Computed values

Compound, Case, Method, Remark, Result
the reaction H2* → 2 H* on Mo(110) precovered with 2.3 C6H6 per nm², 1.75 nm² cell, RPBE//rev-vdW-DF2, not checked against measurements, ΔE of reaction with adsorbates at infinite separation -0.88 eV
SiO₂ with an amorphous structure, "reaction Si-O + H2S → Si-SH + H-O of one molecule with one Si-O bond, at one 1.62 Å bond picked as typical, with the attacked Si bonded to 4 O, and the leaving O to 2 Si at an angle of 128° to the bond", r²SCAN+rVV10, this method missed its lab check on reaction energies; a learned potential made the glass, E(product) − E(empty glass) − E(free molecule) 1.35 eV
BH₂* → BH* + H* on Ru(101̄1), -, optB88-vdW//rev-vdW-DF2, not checked against measurements, ΔE of reaction with adsorbates at infinite separation -0.41 eV